First-principles data

Task: estimate the r2SCAN result for amorphous Si50K30B20 oxide (remark: a learned potential made the glass).
Answer: low-frequency dielectric constant 5.26

Task: estimate the r2SCAN result for amorphous Si$_{0.45}$Y$_{0.29}$Al$_{0.17}$B$_{0.09}$O$_{1.15}$N$_{0.38}$ (remark: a learned potential made the glass).
Answer: low-frequency dielectric constant 9.62

Task: estimate the r2SCAN result for amorphous (Bi$_{2}$O$_{3}$)$_{0.333}$(PbO)$_{0.667}$ (remark: a learned potential made the glass).
Answer: low-frequency dielectric constant 19.5

Q: What does r2SCAN give for amorphous As$_{5}$Se$_{68}$S$_{27}$ (at.%) (remark: a learned potential made the glass)?
A: The low-frequency dielectric constant is 7.04.

Q: What does r2SCAN give for amorphous Hf50Sc35Al15 oxynitride with 50% N (remark: a learned potential made the glass)?
A: The low-frequency dielectric constant is 21.3.

Task: estimate the r2SCAN result for amorphous Se$_{60}$S$_{30}$As$_{10}$ (remark: a learned potential made the glass).
Answer: low-frequency dielectric constant 7.63

Task: estimate the r2SCAN result for amorphous (ZnO)$_{0.732}$(SiO$_{2}$)$_{0.237}$(Ga$_{2}$O$_{3}$)$_{0.031}$ (remark: a learned potential made the glass).
Answer: low-frequency dielectric constant 10.2

Task: estimate the r2SCAN result for amorphous TiO$_{2}$–ZrO$_{2}$–HfO$_{2}$ (50 mol% TiO$_{2}$, 45 mol% ZrO$_{2}$, 5 mol% HfO$_{2}$) (remark: a learned potential made the glass).
Answer: low-frequency dielectric constant 26.4

Q: What does r2SCAN give for amorphous Hf95Si5 oxide (remark: a learned potential made the glass)?
A: The low-frequency dielectric constant is 17.1.

Q: What does r2SCAN give for amorphous (SiO$_{2}$)$_{0.65}$(Y$_{2}$O$_{3}$)$_{0.159}$(La$_{2}$O$_{3}$)$_{0.115}$(ZrO$_{2}$)$_{0.076}$ (remark: a learned potential made the glass)?
A: The low-frequency dielectric constant is 12.1.

Q: What does r2SCAN give for amorphous (SiO$_{2}$)$_{0.821}$(SrO)$_{0.126}$(Al$_{2}$O$_{3}$)$_{0.053}$ (remark: a learned potential made the glass)?
A: The low-frequency dielectric constant is 5.39.

Q: What does r2SCAN give for amorphous ZnO–Ga$_{2}$O$_{3}$–In$_{2}$O$_{3}$ (81 mol% ZnO, 14.3 mol% Ga$_{2}$O$_{3}$, 4.8 mol% In$_{2}$O$_{3}$) (remark: a learned potential made the glass)?
A: The low-frequency dielectric constant is 12.5.

Task: estimate the r2SCAN result for amorphous Ge$_{26}$Te$_{24}$S$_{50}$ (at.%) (remark: a learned potential made the glass).
Answer: low-frequency dielectric constant 9.50

Task: estimate the r2SCAN result for amorphous In$_{16}$Ge$_{32}$Se$_{52}$ (at.%) (remark: a learned potential made the glass).
Answer: low-frequency dielectric constant 21.6

Q: What does r2SCAN give for amorphous (SnO$_{2}$)$_{0.751}$(WO$_{3}$)$_{0.19}$(In$_{2}$O$_{3}$)$_{0.058}$ (remark: a learned potential made the glass)?
A: The low-frequency dielectric constant is 14.2.

Q: What does r2SCAN give for amorphous Si78Sr12Al10 oxynitride with 72% N (remark: a learned potential made the glass)?
A: The low-frequency dielectric constant is 8.36.